Calculated properties

According to PBEsol at r2SCAN's lattice, the (Fe$_{Ga}$ + H$_{i}$) complex in monoclinic gallium oxide (charge +1, at a 6-fold site of Ga, Cs symmetry, local vibrational mode: the 3rd highest of 3, a bend or wag of H across its bond to O) has a harmonic wavenumber of 1330 cm-1. According to DFT-PBEsol, B at the coincidence interface of Mo(110) with N-terminated WC-type TaN(0001) (one solute atom per 1.05 nm², matched at 15:14 surface cells, rotated by 0.4°, TaN strained by 1.4% and -0.7%) (remark: the same calculation in r2SCAN missed its lab check; an idealized interface, with no sites tried inside the TaN; the fracture surfaces are metastable) has a Rice-Wang change in the work of separation per solute atom (negative if embrittling) (solute on the TaN fracture surface) of -1.53 eV. According to DFT-r2SCAN, Ar at a vacancy trap on the Al sublattice of ruthenium aluminide in Pm$\bar{3}$m (Ar coordinated by 7 Al and 7 Ru, one Ru displaced from its lattice site onto the Al sublattice) has a shortest Ar-Al distance of 2.57 Å, a shortest Ar-Ru distance of 2.76 Å and a distance of Ar from the nearest ideal Ru site (a vacated one) of 0.32 Å. According to HSE06 on r2SCAN geometries, a Ga atom (bonded to 4 O; 3.74 Å from the defect) at an O vacancy (charge +2; the missing O was bonded to 1 In and 3 Zn; nearest metals Zn at 2.2 Å, In at 2.3 Å, Zn at 2.5 Å, Zn at 2.5 Å and Zn at 3.4 Å) in amorphous oxide with a metal composition of In:Ga:Zn = 3:1:2 (remark: such values missed their lab check; a learned potential made the glass) has a quadrupole coupling C_Q of ⁷¹Ga of 17.2 MHz. At the r2SCAN ΔSCF level, a Ta atom (bonded to 1 O at 1.81 Å and 4 N at 2.10 to 2.25 Å; 0.5 Å outside the electrode's outer plane) in a stack of a-Al$_{2}$O$_{3}$ between two TaN(001) contacts (4.8 extra O/nm²) (remark: atoms' shifts narrowly missed their lab check; one small model of the interface; the stack has a lower, rebuilt form) shows a difference of the Ta 4f binding energy from that of gaseous TaF5 (the solid's counted from the Fermi level, and the gas's from the vacuum level) of -10.59 eV and a core-level Ta 4f binding-energy shift (relative to the mean line inside the electrode) of 1.15 eV. At the ωB97M-V//ωB97X-D3(BJ) level, the gas-phase dissociation Cu(nacnac)(NH3) → Cu(NH3) + nacnac (nacnac: N,N'-dimethyl-2,4-pentanediiminato) (remark: not checked against measurements) shows a bond dissociation energy at 0 K of 3.73 eV. At the transition-state theory on r2SCAN+rVV10 level, the reaction O-H* + Ru(EtCp)2 → O-Ru(EtCp)* + EtCpH (Ru(EtCp)2 = bis(ethylcyclopentadienyl)ruthenium) at a full inhibitor layer of acetic acid (bound by AcOH + OH* → C2H3O2* + H2O; 5.7 per nm²), less one molecule per cell, on wurtzite CoO(0001) with 5.7 bridging OH per nm² (a model of cobalt's native oxide) (1.40 nm² cell, gas at 10 Pa) (remark: not checked against measurements; from a constrained structure, not a true saddle; with estimated vibrations) shows a log10 of the net rate per site in s⁻¹, ignoring competing reactions (150 °C) of -32.7, a log10 of the net rate per site in s⁻¹, ignoring competing reactions (250 °C) of -26.7 and a log10 of the net rate per site in s⁻¹, ignoring competing reactions (350 °C) of -22.5. At the RPBE//r2SCAN+rVV10 level, the reaction Si2H6(g) → SiH3* + SiH3* (dissociative adsorption; the two halves go to facing atoms of two dimer rows) at whichever two nearby dimer atoms give the lowest path (bare Ge and bare Ge) on clean Ge(001)-2×1, strained by +1.5% in its plane (2.64 nm² cell) (remark: not checked against measurements; other bonds change too; the product isn't quite the equation's) shows a reaction energy (from the separated reactants to the product) of 0.99 eV. At the DFT-r2SCAN level, charge-compensated La-doped tetragonal HfO$_{2}$ (P42/nmc) with La on 6.25% of cation sites and vacancies on 1.56% of O sites (epitaxially strained to the (111) plane of the polar phase at +1% biaxial strain, in its own lowest-energy orientation, single Hf$_{30}$La$_{2}$O$_{63}$ SQS) (remark: not checked against measurements; the tetragonal cell is distorted, and is tetragonal only on average) shows a shortest edge of the pseudocubic cell of 5.133 Å, a middle edge of the pseudocubic cell of 5.150 Å and a longest edge of the pseudocubic cell of 5.190 Å. According to DFT-HSE06, Mg on Ga's site near the interface of amorphous Al2O3 on amorphous InGaZnO4 (2.3 Å into the amorphous InGaZnO4 from interface 1) (remark: one site in one model; a metastable level; this method missed its lab check) has a transition level above valence band of amorphous InGaZnO4 (0/-1) of 1.11 eV. At the binary-encounter-Bethe (BEB) theory on Hartree-Fock orbitals with an ωB97M-V threshold level, gaseous W(CO)3(N2) (name: tricarbonyl(dinitrogen)tungsten) (remark: not checked against measurements; its ionization threshold is unsure; Hartree-Fock's electronic state may differ from DFT's) shows a peak total electron-impact ionization cross section of 16.5 Å² and an electron energy at the peak of the ionization cross section of 84 eV. According to ωB97X-D3(BJ), an intermediate of the gas-phase ligand exchange Cu(Me-amd) + AlH3 → CuH + AlH2(Me-amd) (singlet, with both the old and the new bonds; Me-amd: N,N'-dimethylacetamidinate) has a Cu-N distance (bond that the reaction breaks) of 1.90 Å, a Cu-N Mayer bond order (bond that the reaction breaks) of 0.59, a Al-H distance (bond that the reaction breaks) of 1.84 Å, a Al-H Mayer bond order (bond that the reaction breaks) of 0.39, a Cu-H distance (bond that the reaction forms) of 1.55 Å and a Cu-H Mayer bond order (bond that the reaction forms) of 0.55. According to harmonic transition-state theory on optB88-vdW//rev-vdW-DF2, the surface reaction TiNF(ads) → TiN(ads) + F(ads) on TiN(100) with mixed N/Ti termination (remark: the same calculation in rev-vdW-DF2 missed its lab check on barriers) has a log10 of the forward rate constant in s⁻¹ (200 °C) of -5.8, a log10 of the forward rate constant in s⁻¹ (300 °C) of -2.6, a log10 of the forward rate constant in s⁻¹ (400 °C) of -0.3 and a log10 of the backward rate constant in s⁻¹ (300 °C, per site at unit coverages) of 6.0. At the r2SCAN+rVV10//rev-vdW-DF2 level, cyclo[CH(SiH$_{2}$)CHCHCHCH]* → cyclo[CH(SiH)CHCHCHCH]* + H* on Ni-terminated δ-Ni$_{2}$Si(100) (axes b < a < c) (remark: the same calculation in rev-vdW-DF2 missed its lab check) shows an activation barrier from the adsorbed reactant of 0.22 eV. According to DFT-r2SCAN, H interstitial in amorphous In-Zn-O (In:Zn = 2:1) (number of atoms: 168, sample index: 5) (remark: a learned potential made the glass; the activation energy is too high, to judge by measurements) has a long-range migration barrier from the deepest site (charge +1) of 1.31 eV. According to r2SCAN+rVV10//rev-vdW-DF2, the reaction SiHF3* → SiF3* + H* on Si-terminated Mo5Si3(110) (remark: not checked against measurements) has a reaction energy (each species adsorbed separately) of -1.19 eV. At the DFT-r2SCAN level, the (Al$_{C}$ + H$_{i}$) complex in cubic diamond (carbon) (charge 0, Cs symmetry, atom: the defect's H, with 1 C and 1 Al as neighbours) shows an on-site force constant (stiffest axis, with all other atoms held) of 28.7 eV/Å², an on-site force constant (middle axis, with all other atoms held) of 16.2 eV/Å², an on-site force constant (softest axis, with all other atoms held) of 3.52 eV/Å² and a harmonic zero-point energy with H less that with D of 103 meV. According to optB88-vdW//rev-vdW-DF2, SiN(CH$_{3}$)$_{2}$(ads) + H(ads) → HN(CH$_{3}$)$_{2}$(ads) + Si(ads) on Si-terminated CoSi$_{2}$(111) (remark: not checked against measurements) has a reaction energy (each species adsorbed separately) of 0.05 eV. According to DFT-PBEsol, the band of the rock of NH2 bonded to Si (the higher in wavenumber of 2 such; one mode per cell) at the reacting site after the step N-H* + HfCp(NMe2)3 → N-Hf(C5H5)(NMe2)2* + HNMe2 on β-Si$_{3}$N$_{4}$(0001) surface terminated with 6.0 NH$_{2}$ and 6.0 NH per nm² (cell area 1.5 nm²) (remark: not checked against measurements; the product may have lower forms) has an infrared intensity (per cell, field normal to the surface) of 2.5 km/mol. At the LAK on r2SCAN geometries level, F-43m InP containing 7.3×10²⁰ cm⁻³ of Be_In defects (3.7% of In sites) (ordered doping with neutral centers, lattice parameters constrained to undoped r2SCAN+rVV10 values, excluding spin-orbit coupling) (remark: not checked against measurements) shows a number of free holes per dopant of 1. According to r2SCAN + transition-state theory, oxygen vacancy in amorphous In–Ga–Zn–O (In:Ga:Zn = 3:2:1) (number of atoms: 174, sample index: 4) (remark: a learned potential made the glass; not checked against measurements; corrected for the glass's own relaxation; a lower path may be missing) has a log10 of the defect's diffusivity in cm²/s (charge +2, at 100 °C) of -20.9, a log10 of the defect's diffusivity in cm²/s (charge +2, at 200 °C) of -16.8, a log10 of the defect's diffusivity in cm²/s (charge +2, at 300 °C) of -14.1 and a log10 of the defect's diffusivity in cm²/s (charge +2, at 400 °C) of -12.3. According to r2SCAN+rVV10, polar o-Hf$_{0.5}$Zr$_{0.5}$O$_{2}$ with 12.5% of the cations replaced by Sc and 3.12% of the O sites left vacant as compensation (single-domain (001) epitaxial film at -2% in-plane biaxial strain, single Hf$_{14}$Zr$_{14}$Sc$_{4}$O$_{62}$ SQS, 1 ∥ long axis, 3 ∥ polarization defined relative to the fluorite phase) (remark: not checked against measurements; the polar phase is strongly distorted) has an elastic constant C44 of 68 GPa, an elastic constant C55 of 62 GPa and an elastic constant C66 of 106 GPa. According to RPBE + defect scattering theory, Cl on Ni's site in NiAl in Pm-3m (remark: not checked against measurements) has a residual resistivity in the dilute limit of 14.9 μΩ cm per at.%. At the r2SCAN + a Boltzmann size-effect model level, Li$_{2}$AuIn in F$\bar{4}$3m (single-crystalline, (111) top surface, I ∥ [10$\bar{1}$], specularity parameter p = 0 at all surfaces) (remark: not checked against measurements; its bulk resistivity comes from a calculation that missed its lab check) shows a square-wire resistivity at 295 K (5 nm wide) of 29.0 μΩ cm, a square-wire resistivity at 295 K (10 nm wide) of 18.7 μΩ cm and a square-wire resistivity at 295 K (20 nm wide) of 13.5 μΩ cm. At the rev-vdW-DF2 level, CHC(C)OH* → CHC(C)O* + H* on Ir(211) (remark: not checked against measurements) shows a reaction energy (each species adsorbed separately) of -0.06 eV. At the HSE06 on r2SCAN geometries level, ordered Ga-for-Si substitution (1 per 16 Si sites) in silicon in Fd$\bar{3}$m (charge-neutral Si$_{15}$Ga cell with F$\bar{4}$3m symmetry, under [111] uniaxial tensile stress, remaining stresses zero) (remark: not checked against measurements; a rough estimate, from a coarse k-mesh; earlier instabilities weren't tested) shows an ideal tensile strength (estimated at r2SCAN's peak strain) of 21.4 GPa. At the ωB97M-V without VV10//ωB97X-D3(BJ) level, gaseous Ru(CO)4(thf) (name: tetracarbonyl(tetrahydrofuran)ruthenium) (remark: not checked against measurements) shows a mean static electronic polarizability of 22.0 Å³. According to r2SCAN-D4//ωB97X-D3(BJ), the gas-phase dissociative electron attachment e⁻ + ZrCl3(OMe) → ZrCl2(OMe) + Cl⁻ (remark: not checked against measurements) has a thermochemical threshold energy at 0 K of 1.45 eV. At the HSE06 ΔSCF on r2SCAN geometries level, F on C's site in 4H-SiC in P63mc (4H polytype, charge -1, on the C site with 4 Si at 1.88 to 1.90 Å, atom: Si with 3 C at 1.85 Å and 3 Si at 2.50 to 2.52 Å, 2.5 Å from the defect) (remark: such values missed their lab check; the frozen core may make Si's shifts 10 to 20% too large) shows a core-level Si 2p binding-energy shift (relative to the same site in the perfect crystal) of -1.59 eV and a core-level Si 2p binding-energy shift (relative to the mean over Si's sites in the perfect crystal) of -1.57 eV. At the rev-vdW-DF2 level, the reaction Al(Me-amd)(CH3)* → Al(Me-amd)* + CH3* on Al-terminated θ-CuAl2(001) precovered with 8.2 N per nm² (1.46 nm² cell, Me-amd: N,N'-dimethylacetamidinate) (remark: the saddle has no imaginary mode on a rigid slab; the surface itself rearranges; the search may have missed a lower arrangement of the layer; may include a further rebuilding of the surface) shows a Al-C distance in the transition state (breaking bond) of 3.19 Å, a net Bader charge on the adsorbate in the transition state of -0.94 e and a zero-point correction to the forward barrier of -0.02 eV. At the PBEsol (partly with r2SCAN force constants) + T-matrix and Boltzmann transport level, the point defect Si$_{B}$ in boron nitride in F$\bar{4}$3m (net charge +1 per defect, number density 1 x 10^20/cm^3, scattering by free charge carriers excluded) (remark: the same calculation in r2SCAN missed its lab check on dopants that give free carriers; the defect's scattering is probably a little low) shows a mean phonon-defect scattering rate (3 THz) of 0.066 ns⁻¹, a mean phonon-defect scattering rate (4 THz) of 0.23 ns⁻¹, a mean phonon-defect scattering rate (6 THz) of 1.5 ns⁻¹, a mean phonon-defect scattering rate (8 THz) of 8.0 ns⁻¹, a mean phonon-defect scattering rate (12 THz) of 160 ns⁻¹ and a mean phonon-defect scattering rate (16 THz) of 90 ns⁻¹. At the DFT-r2SCAN level, a Zn atom (neighbours O at 1.93, 2.00 and 2.03 Å; H at 1.66 Å; nearest metal Zn at 2.57 Å; 1.66 Å from the defect) at interstitial H (charge -1; as H on metal; nearest metals Zn at 1.7 Å, Zn at 1.8 Å, Ga at 2.2 Å, Zn at 2.9 Å and Zn at 3.1 Å) in amorphous oxide with a metal composition of In:Ga:Zn = 1:1:2 (remark: such values missed their lab check; a learned potential made the glass; usually not the lowest form at this charge; includes a lasting rearrangement of the glass) shows a quadrupole coupling C_Q of ⁶⁷Zn of -18.0 MHz and a field-gradient asymmetry η of 0.56.